Calculated properties

| formula | symmetry | system | functional | remark | specific surface energy [J/m2] |
|---|---|---|---|---|---|
| Na2MnCl4(010) slab | Pbam | 18.1 Å film | SevenNet-0 (machine-learned potential) | - | 0.25 |
| HfZrAs4(100) slab | Pmn2_1 | 7.3 Å film | LDA | doubtful: it includes the strain energy of another functional's geometry | 1.55 |
| PdAl2(111) slab | Fm-3m | 13.7 Å film | PET-OMAD-S (machine-learned potential) | - | 1.15 |
| CsSi(001) slab | Cmcm | 9.7 Å film | PBEsol | - | 0.36 |
| AgCrS2(11-20) slab | R3m | 6.9 Å film | PBEsol | - | 0.73 |
| LaYO3(11-20) slab | P-3m1 | 7.5 Å film | MACE-MPA-0 (machine-learned potential) | - | 1.08 |
| orthorhombic MgSiN2(010) slab | Pna2_1 | 9.7 Å film | PBE | - | 1.93 |
| orthorhombic V2O5(010) slab | Pmmn | 17.5 Å film | LDA | - | 0.90 |